First-principles data

compound  space group  system  theory  remark  result
Mo(110), with half a layer of O in threefold hollows (2×1)  -  Cl atom (in Cl4W; bonded to W, and to Mo of the surface) of reacted WCl5 (split into Cl4W (on Mo and O) and Cl (on Mo)), coverage 0.89 per nm²  r2SCAN ΔSCF on r2SCAN+rVV10 geometries  not checked against measurements; other products may be lower  BE(Cl 2p3/2) + Φ(adsorbate-free surface) − BE(Cl 2p3/2, Cl bonded to H in HCl gas) -3.47 eV; Cl 2p3/2 BE shift, initial-state part (adsorbate-free surface WF added, reference: Cl bonded to H in gas-phase HCl) 0.74 eV; electronic relaxation part of the work-function-corrected chlorine 2p3/2 XPS shift vs. Cl attached to H in HCl vapour (Φ of the adsorbate-free surface added) -4.21 eV
the aqueous cleavage of the Y-O bond of Y(OH)2(H2O)-OY(OH)2(H2O) (a cluster model of Y2O3) by HCl  -  3 further explicit waters, etchant at 1 mol/L, its parts already together, a path on which the metal first binds the new group  ωB97M-V/SMD//B3LYP-D4  this method missed its lab check; includes the metal's uptake of water; the metal may hold too few waters; forms with a further bridge, which can be much lower, were left out  electronic energy change from the isolated reactants to transition state 2 (Y-O bond dissociation) -179.7 kJ mol⁻¹
(101)-oriented alpha-cristobalite SiO2 with 4.9 Q3 Si-OH surface sites per nm²  -  band of the O-H stretch of OH bonded to Hf and Si (one mode per cell) at the reacting site after the step O-H* + Hf(OiPr)4 → O-Hf(OiPr)3* + iPrOH, 1.6 nm² surface cell  rev-vdW-DF2  the product may have lower forms  avg. bond length (stretching bonds) 0.979 Å
O vacancy near the interface of Hf0.5Zr0.5O2/SiO2 on the Si(001) substrate  -  2.7 Å into the amorphous SiO2 from interface 2, the first interface of SiO2 with Hf0.5Zr0.5O2, at a site bonded to 2 Si, Fermi level at the VBM of Si, against O2 molecules  r²SCAN  one site in one model; not converged with the cell's size; not checked against measurements  E_f (q = +2) 5.91 eV
WC  P-6m2  interstitial Cl, Cl takes a site of C and pushes that atom out, under 1 bar each of HCl and H2, if no compound forms  r²SCAN  not checked against measurements; the small cell strains the interstitial, raising its energy  log10 of the equilibrium concentration of dissolved Cl in atoms per host atom at 100 °C -134.2; log10 of the equilibrium concentration of dissolved Cl in atoms per host atom at 400 °C -76.7; log10 of the equilibrium concentration of dissolved Cl in atoms per host atom at 800 °C -49.8
cubic AuAl2  Fm-3m  fluorite structure, (001)[110] shear, other stress components relaxed  r²SCAN  past the first instability in r2SCAN  minimum eigenvalue of the acoustic tensor at 14% shear strain -1.3 GPa; minimum eigenvalue of the acoustic tensor at 22.8% shear strain -18.8 GPa
InGaZnO4  P2/m  Zn on Ga's site next to a vacancy of O, Ga and Zn ordered in rows, charge 0, spin 1/2, on the O site with 2 Ga and 2 Zn at a mean 1.99 Å, about Cs symmetry, nucleus: In with 6 O at 2.15 to 2.23 Å, 3.56 Å from the atom with the most spin, mean of 2 alike  HSE06  this charge is never the stable one; the isotropic part lacks core polarization  ¹¹⁵In isotropic hyperfine constant 63.7 MHz; ¹¹⁵In anisotropic HF coupling A_aniso (A∥ = A_iso + 2A_aniso) 1.20 MHz
wurtzite BeO  P63mc  Pb on Be's site  DD-RSH-CAM  -  emission bandwidth at room temperature for electron capture by a center of charge +1 0.85 eV
Si  -  Pt_Si–Se_Si center, charge +2, atom: Se with 3 Si at 2.44 to 2.46 Å and 1 Pt at 2.52 Å, part of the defect  HSE06 ΔSCF on r2SCAN geometries  such values missed their lab check, which had only other elements; one k-point can split like atoms by about 0.3 eV; less sure, as charge may have moved towards the hole  ΔEB(Se 3d) relative to Se_Si (q = 0) 1.04 eV
MgO  -  B_Mg–V_O center, charge +2, spin 1/2, about Cs symmetry, nucleus: O with 6 Mg at 2.07 to 2.15 Å, 3.69 Å from the atom with the most spin  HSE06  -  Np↑ − Np↓ in the atom's PAW sphere 0.013 electrons
amorphous phase of In-Ga-Zn-O with 1:2:1 cation stoichiometry  -  36 Ga atoms, sample 8, generated by quenching, no defect introduced  r²SCAN  such values missed their lab check; a learned potential made the glass  mean absolute C_Q(⁷¹Ga) (all sites) 14.3 MHz; mean gallium-71 quadrupolar coupling magnitude C_Q for the 18 atoms with 4 oxygen nearest neighbours 14.6 MHz; mean gallium-71 quadrupolar coupling magnitude C_Q for the 16 atoms with 5 oxygen nearest neighbours 13.9 MHz
pristine (0001) surface of hexagonal La2O3  -  ordered monolayer of the carboxylic acid C13H26O2 (R-COOH → RCOO* + H*, R = dodecyl, H* on a surface anion), Γ = 2.99 molecules nm⁻², 2/cell  rev-vdW-DF2  this kind of calculation missed its lab check; includes a rearrangement of the surface  height of the monolayer's topmost atom above that of the uncoated surface, excluding hydrogen atoms 10.0 Å
amorphous phase of In-Ga-Zn-O with 10:1:1 cation stoichiometry  -  O atom (bonded to 4 In; 2.81 Å from the defect) at an O vacancy (charge 0; the missing O was bonded to 4 In; nearest metals In at 1.4 Å, In at 2.1 Å, In at 2.2 Å, In at 2.5 Å and In at 3.8 Å)  HSE06 on r2SCAN geometries  such values missed their lab check; a learned potential made the glass; it may ionize in a larger cell  C_Q(¹⁷O) 2.07 MHz
gas-phase dissociative electron attachment e⁻ + WCl5(OtBu) → WCl5 + OtBu⁻  -  -  ωB97M-V//ωB97X-D3(BJ)  not checked against measurements  thermochemical threshold at 0 K 1.03 eV
an Al dangling bond (backed by three N) near the interface of Si3N4 on the polar faces of Al0.25Ga0.75N  -  0.7 Å into the Al0.25Ga0.75N from interface 1, the metal face, (0001), of Al0.25Ga0.75N against Si3N4, total charge 0, reaction: Al-H + HF → Al-F + H2  r²SCAN  one path at one site in one model; not checked against measurements  reaction energy for infinitely separated reactants and products -1.96 eV
amorphous phase of In-Ga-Zn-O with 2:3:1 cation stoichiometry  -  Ga atom (bonded to 4 O; to 5 O without the defect; 2.30 Å from the defect) at an O vacancy holding two H (charge +2; as one H on metal and a hydroxyl; the missing O was bonded to 1 In, 2 Ga and 1 Zn; nearest metals Ga at 1.8 Å, Ga at 2.3 Å, In at 2.4 Å, Zn at 2.8 Å and Ga at 3.4 Å)  LAK on r2SCAN geometries  such values missed their lab check; a learned potential made the glass  C_Q(⁷¹Ga) -15.9 MHz
reactant-side complex in the gas-phase protolytic ligand exchange YCl3 + (CH3)2NNH2 → Y(CH3N(CH3)NH)Cl2 + HCl  -  singlet state  ωB97X-D3(BJ)  -  entropy minus the summed entropies of the isolated reactants, all at 1 bar and 298 K -165.4 J/(mol K); net charge of the first reactant fragment from Hirshfeld population analysis -0.44 e
amorphous In-Ga oxide (In:Ga = 1:2)  -  O atom (bonded to 2 Ga; 3.53 Å from the defect) at an O vacancy holding one H (charge +1; as H on metal; the missing O was bonded to 2 In and 1 Ga; nearest metals Ga at 1.7 Å, In at 2.1 Å, In at 2.3 Å, Ga at 3.4 Å and Ga at 3.5 Å)  LAK on r2SCAN geometries  such values missed their lab check; a learned potential made the glass; the sign means little, as η is near 1  C_Q(¹⁷O) -4.75 MHz
orthorhombic MoCo2B4  Immm  -  RPBE  not checked against measurements  specific Sharvin conductance, (111) plane 0.556 ×10¹⁵ S/m²; ⟨G/A⟩ in the ballistic limit, averaged over all plane normals 0.503 ×10¹⁵ S/m²
amorphous phase of In-Ga-Zn-O with 3:1:1 cation stoichiometry  -  In atom (neighbours O at 2.07, 2.09, 2.10, 2.18, 2.20 and 2.55 Å; nearest metal In at 3.01 Å; 2.95 Å from the defect) at interstitial H (charge +1; as a hydroxyl; nearest metals In at 2.4 Å, Zn at 2.6 Å, In at 2.6 Å, In at 2.9 Å and Ga at 3.0 Å)  r²SCAN  not checked against measurements; a learned potential made the glass; without the cell's charged background, about 0.2 eV higher per unit of positive charge; with the core hole its sign may differ  In 1s binding energy shift in the initial-state approximation, relative to the In mean in the pristine film -0.15 eV; initial-state In 1s core-level binding energy shift relative to the same atom in the defect-free structure 0.29 eV
amorphous phase of In-Ga-Zn-O with 2:1:2 cation stoichiometry  -  In atom (with a share of the trapped electrons; neighbours O at 2.15, 2.19, 2.20 and 2.57 Å; nearest metal In at 2.93 Å; 1.46 Å from the defect) at an O vacancy (charge 0; the missing O was bonded to 2 In and 1 Ga; nearest metals In at 1.5 Å, In at 2.0 Å, Ga at 2.1 Å, Ga at 3.2 Å and Zn at 3.4 Å)  LAK ΔSCF on r2SCAN geometries  not checked against measurements; a learned potential made the glass  ΔBE(In 3d) relative to the In mean in the defect-free film -0.27 eV
enolic acetylacetone (acacH) on clean Au(111)  -  molecular adsorbate, areal density 0.86 nm⁻²  r2SCAN+rVV10  this method missed its lab check; the real surface's reconstruction is left out  E_slab+ads − E_slab − E_ads,free -0.86 eV
an extra Ir atom in amorphous Si2N2O  -  charge -1, mean over cells' lowest sites  r²SCAN  a learned potential made the glass; the guest binds to a flaw of the glass in some cells  Bader charge of Ir -0.83 e; total magnetic moment 0.0 μ_B
m-ZrO2  -  Zr_i center, spin state with total moment 1 μB for defect charge +3 and 0 μB for defect charge +2  r²SCAN  such values missed their lab check  emission bandwidth at 0 K for electron capture by a center of charge +3 0.42 eV